Compound  Symmetry  Functional  Electron band mass [m_e]
Fr2I5Ni  I4mm, tetragonal  r2SCAN+U+rVV10  1.50
O9Sr3W2  C2/c, monoclinic  r2SCAN meta-GGA  1.40